Calculated properties

r²SCAN+rVV10 gives Pb substituting for Sn in Pd2CuSn in P4/mmm (25% Pb) a density of electronic states g(E) within roughly 0.4 eV on either side of the Fermi level of 0.377 states/eV per atom.
CAM-B3LYP gives CuHg2AlSe4 in I-4 a computed width of the largest electronic gap close to E<sub>F</sub> of 3.333 eV and a computed energy gap between occupied and unoccupied states of 3.333 eV.